{"compound": "NiCa₂Te₄O₁₀Cl₂", "space_group": "P-1, #2", "method": "r2SCAN+U", "nickel 3d occupation number per atom": 8.2, "barycentre of the filled part of the Ni 3d band referenced to the valence band edge E_v [eV]": -2.55, "tellurium 5s occupation number per atom": 1.4, "barycentre of the filled part of the Te 5s band referenced to the valence band edge E_v [eV]": -8.36, "tellurium 5p occupation number per atom": 1.9, "barycentre of the filled part of the Te 5p band referenced to the valence band edge E_v [eV]": -4.35}
{"compound": "Cu₃IrY₂Ge₄", "space_group": "P-4m2, #115", "method": "r²SCAN", "yttrium 4d occupation number per atom": 2.2, "normalized first moment of the occupied Y 4d projected density of states about E_F [eV]": -2.80, "iridium 5d occupation number per atom": 8.1, "normalized first moment of the occupied Ir 5d projected density of states about E_F [eV]": -3.08, "copper 3d occupation number per atom": 9.7, "normalized first moment of the occupied Cu 3d projected density of states about E_F [eV]": -3.82}
{"compound": "Sc6Ru5Ge", "space_group": "Immm", "method": "r²SCAN", "scandium 3d occupation number per atom": 1.8, "normalized first moment of the occupied Sc 3d projected density of states about E_F [eV]": -2.02, "ruthenium 4d occupation number per atom": 7.5, "normalized first moment of the occupied Ru 4d projected density of states about E_F [eV]": -1.91, "germanium 4s occupation number per atom": 1.4, "normalized first moment of the occupied Ge 4s projected density of states about E_F [eV]": -9.09}
{"compound": "Al₂Au₈Pd", "space_group": "C2/m, #12", "method": "r²SCAN", "palladium 4d occupation number per atom": 9.5, "normalized first moment of the occupied Pd 4d projected density of states about E_F [eV]": -2.16, "gold 5d occupation number per atom": 9.7, "normalized first moment of the occupied Au 5d projected density of states about E_F [eV]": -4.87, "aluminum 3p occupation number per atom": 2.5, "normalized first moment of the occupied Al 3p projected density of states about E_F [eV]": -4.81}
{"compound": "RuLa₆Br₁₀", "space_group": "P-1, #2", "method": "r2SCAN+rVV10", "bromine 4p occupation number per atom": 5.3, "barycentre of the filled part of the Br 4p band referenced to the valence band edge E_v [eV]": -5.07}
{"compound": "Au₂La₅Ge₂", "space_group": "Cmce, #64", "method": "r²SCAN", "germanium 4s occupation number per atom": 1.4, "normalized first moment of the occupied Ge 4s projected density of states about E_F [eV]": -7.90, "germanium 4p occupation number per atom": 2.9, "normalized first moment of the occupied Ge 4p projected density of states about E_F [eV]": -1.79}
{"compound": "Ga₂Rh₄ScY", "space_group": "P4/mmm, #123", "method": "r²SCAN", "yttrium 4d occupation number per atom": 2.2, "normalized first moment of the occupied Y 4d projected density of states about E_F [eV]": -3.31, "scandium 3d occupation number per atom": 1.8, "normalized first moment of the occupied Sc 3d projected density of states about E_F [eV]": -2.94, "rhodium 4d occupation number per atom": 8.4, "normalized first moment of the occupied Rh 4d projected density of states about E_F [eV]": -2.85}
{"compound": "Zn₃Ag₂Zr", "space_group": "P4/mmm, #123", "method": "r²SCAN", "zirconium 4d occupation number per atom": 3.6, "normalized first moment of the occupied Zr 4d projected density of states about E_F [eV]": -1.60, "silver 4d occupation number per atom": 9.9, "normalized first moment of the occupied Ag 4d projected density of states about E_F [eV]": -5.33, "zinc 3d occupation number per atom": 10, "normalized first moment of the occupied Zn 3d projected density of states about E_F [eV]": -7.55}
{"compound": "Sn₅Pd₃La₂", "space_group": "Ibam, #72", "method": "r²SCAN", "tin 5s occupation number per atom": 1.4, "normalized first moment of the occupied Sn 5s projected density of states about E_F [eV]": -7.79, "tin 5p occupation number per atom": 2.6, "normalized first moment of the occupied Sn 5p projected density of states about E_F [eV]": -3.16}
{"compound": "Ga₂Ir₅La₂", "space_group": "R-3m, #166", "method": "r²SCAN", "lanthanum 5d occupation number per atom": 2.2, "normalized first moment of the occupied La 5d projected density of states about E_F [eV]": -2.98, "lanthanum 4f occupation number per atom": 0.2, "normalized first moment of the occupied La 4f projected density of states about E_F [eV]": -2.07, "iridium 5d occupation number per atom": 8.0, "normalized first moment of the occupied Ir 5d projected density of states about E_F [eV]": -2.83}
{"compound": "Mg3In", "space_group": "I4/mmm", "method": "r²SCAN", "indium 5s occupation number per atom": 1.7, "normalized first moment of the occupied In 5s projected density of states about E_F [eV]": -5.67, "indium 5p occupation number per atom": 3.6, "normalized first moment of the occupied In 5p projected density of states about E_F [eV]": -2.63}
{"compound": "Pd₂NiAgO₆", "space_group": "C2/m, #12", "method": "r2SCAN+U", "silver 4d occupation number per atom": 9.8, "normalized first moment of the occupied Ag 4d projected density of states about E_F [eV]": -1.96, "nickel 3d occupation number per atom": 8.1, "normalized first moment of the occupied Ni 3d projected density of states about E_F [eV]": -3.96, "palladium 4d occupation number per atom": 7.9, "normalized first moment of the occupied Pd 4d projected density of states about E_F [eV]": -4.37}
{"compound": "BiPb₂NaCl₈", "space_group": "P2/m, #10", "method": "r2SCAN+rVV10", "lead 6s occupation number per atom": 2.0, "barycentre of the filled part of the Pb 6s band referenced to the valence band edge E_v [eV]": -6.03, "lead 6p occupation number per atom": 1.2, "bismuth 6s occupation number per atom": 2.0, "barycentre of the filled part of the Bi 6s band referenced to the valence band edge E_v [eV]": -9.30, "bismuth 6p occupation number per atom": 1.8}
{"compound": "Cu₂LaGe₂", "space_group": "P4/nmm, #129", "method": "r²SCAN", "lanthanum 5d occupation number per atom": 2.3, "normalized first moment of the occupied La 5d projected density of states about E_F [eV]": -2.68, "lanthanum 4f occupation number per atom": 0.2, "normalized first moment of the occupied La 4f projected density of states about E_F [eV]": -1.86, "copper 3d occupation number per atom": 9.7, "normalized first moment of the occupied Cu 3d projected density of states about E_F [eV]": -3.40}
{"compound": "TiCs₂Br₄", "space_group": "I4/mmm, #139", "method": "r2SCAN+U+rVV10", "cesium 5p occupation number per atom": 6.0, "barycentre of the filled part of the Cs 5p band referenced to the valence band edge E_v [eV]": -8.55, "titanium 3d occupation number per atom": 2.7, "barycentre of the filled part of the Ti 3d band referenced to the valence band edge E_v [eV]": -1.20, "bromine 4p occupation number per atom": 5.7, "barycentre of the filled part of the Br 4p band referenced to the valence band edge E_v [eV]": -3.17}
{"compound": "half-Heusler RuZrSb", "method": "r²SCAN", "zirconium 4d occupation number per atom": 2.9, "normalized first moment of the occupied Zr 4d projected density of states about E_F [eV]": -1.80, "ruthenium 4d occupation number per atom": 7.6, "normalized first moment of the occupied Ru 4d projected density of states about E_F [eV]": -1.84, "antimony 5s occupation number per atom": 1.5, "normalized first moment of the occupied Sb 5s projected density of states about E_F [eV]": -9.70}